Simulation summary

formula & system & functional & remark & result \\
\hline
reaction Rh(cod)(Cp)* → Rh(cyclo[CCHCHCHCH])(cod)* + H* on Rh(111) precovered with 7.6 CO per nm² & 1.57 nm² cell, cod: 1,5-cyclooctadiene & RPBE//rev-vdW-DF2 & any barrier to entering the layer is left out & transition-state energy referenced to the vapor-phase reactant 1.02 eV \\
the reaction CH3CH2OH* → CH2CH2OH* + H* on Mo(110) precovered with 1.1 PhMe per nm² & 1.75 nm² cell & r2SCAN+rVV10//rev-vdW-DF2 & the same calculation in rev-vdW-DF2 missed its lab check on clean surfaces' barriers; any barrier to entering the layer is left out & transition-state energy referenced to the vapor-phase reactant -0.21 eV \\
the reaction SiH3Cl* → SiH2Cl* + H* on Si-terminated PtSi(011) (axes b < a < c) precovered with 5.1 F per nm² & 1.58 nm² cell & optB88-vdW//rev-vdW-DF2 & the same calculation in rev-vdW-DF2 missed its lab check on clean surfaces' barriers; any barrier to entering the layer is left out; the top lies below the separated reactants or products & transition-state energy referenced to the vapor-phase reactant 0.10 eV \\
reaction Ru(C2H5)Cp(CO)2* → Ru(C2H5)(CO)2* + (Cp)* on Ru(0001) precovered with 5.0 C2H5 per nm² & slab cell with a surface area of 1.59 nm² & RPBE//rev-vdW-DF2 & the layer rearranges into a higher form than its reference, and a lower one may exist; the search may have missed a lower arrangement of the layer; only an estimate, as no saddle converged & transition-state energy referenced to the vapor-phase reactant 3.69 eV \\
reaction Ir(CH2CHCHCH2)(Cp)* → Ir(Cp)* + CH2CHCHCH2* on Ir(111) precovered with 1.9 (Cp) per nm² & slab cell with a surface area of 1.61 nm² & RPBE//rev-vdW-DF2 & the layer has a lower arrangement that the search missed; DFT didn't follow the whole path & transition-state energy referenced to the vapor-phase reactant 2.58 eV \\
cleavage of NH$_{3}$* into NH$_{2}$* and H* on CsCl-structured RuSi(110) with Ru/Si termination and 6.2 preadsorbed N per nm² & slab cell with a surface area of 0.97 nm² & RPBE//rev-vdW-DF2 & the surface itself rearranges; any barrier to entering the layer is left out & transition-state energy referenced to the vapor-phase reactant 0.64 eV \\
H transfer to the surface (Ta(CH$_{3}$)$_{3}$Cl$_{2}$* → Ta(CH$_{2}$)(CH$_{3}$)$_{2}$Cl$_{2}$* + H*) on the Si-terminated TaSi$_{2}$(10$\bar{1}$2) slab with a preadsorbed I layer of 6.5 atoms nm⁻² & slab cell with a surface area of 1.53 nm² & RPBE//rev-vdW-DF2 & the surface itself rearranges; the layer rearranges into a higher form than its reference, and a lower one may exist; the search may have missed a lower arrangement of the layer & transition-state energy referenced to the vapor-phase reactant 3.96 eV \\
RuCl₂(CO)₃* → RuCl₂(CO)₂* + CO* on Al-terminated RuAl(100) with 14.9 preadsorbed Al atoms/nm² & 1.07 nm² cell & RPBE//rev-vdW-DF2 & the layer is metastable; only an estimate, as no saddle converged; further bonds break past the saddle & transition-state energy referenced to the vapor-phase reactant -1.13 eV; TS energy shift, covered minus clean surface, gas-referenced 1.04 eV \\
dissociation of adsorbed SiH$_{3}$Cl into SiH$_{2}$Cl* and H* on Si-terminated CoSi$_{2}$(111) bearing 3.4 acetylacetonate per nm² & 1.49 nm² cell, acac: acetylacetonate & RPBE//rev-vdW-DF2 & the layer has a lower arrangement that the search missed; a lower path, on which other bonds change too, may exist; a lower path may have been missed; DFT didn't follow the whole path & transition-state energy referenced to the vapor-phase reactant 2.11 eV \\
AlCl₃* → AlCl₂* + Cl* on Al/Ni-terminated NiAl(110) with 8.5 preadsorbed CO per nm² & 0.94 nm² cell & optB88-vdW//rev-vdW-DF2 & the same calculation in rev-vdW-DF2 missed its lab check on clean surfaces' barriers; the barrier may be too high, as the path starts above the reactants' lowest state; the saddle has no imaginary mode on a rigid slab; any barrier to entering the layer is left out & transition-state energy referenced to the vapor-phase reactant -0.38 eV \\
surface reaction SiH$_{2}$Cl$_{2}$* → SiHCl$_{2}$* + H* over CoSi(100) (Co/Si termination) at a Me-amd coverage of 3.2 per nm² & 1.56 nm² cell, Me-amd: N,N'-dimethylacetamidinate & rev-vdW-DF2 & this method missed its lab check on clean surfaces' barriers; the layer has a lower arrangement that the search missed; any barrier to entering the layer is left out; only an estimate, as no saddle converged; the top lies below the separated reactants or products & transition-state energy referenced to the vapor-phase reactant -0.49 eV \\
WO$_{2}$Cl$_{2}$(a) → WOCl$_{2}$(a) + O(a) on Si-terminated t-WSi$_{2}$(112) predosed to a coverage of 18.5 W atoms/nm² & slab cell with a surface area of 1.24 nm² & optB88-vdW//rev-vdW-DF2 & the same calculation in rev-vdW-DF2 missed its lab check on clean surfaces' barriers; the barrier may be too high, as the path starts above the reactants' lowest state; the surface itself rearranges; the layer is metastable; only an estimate, as no saddle converged; further bonds break past the saddle & transition-state energy referenced to the vapor-phase reactant -6.59 eV \\
reaction AlH3(N(CH3)3)* → AlH3* + N(CH3)3* on Al/Ir-terminated IrAl(110) precovered with 2.9 PF3 per nm² & slab cell with a surface area of 1.02 nm² & r2SCAN+rVV10//rev-vdW-DF2 & the same calculation in rev-vdW-DF2 missed its lab check on clean surfaces' barriers; only an estimate, as no saddle converged & transition-state energy referenced to the vapor-phase reactant -2.92 eV; TS energy shift, covered minus clean surface, gas-referenced 0.31 eV \\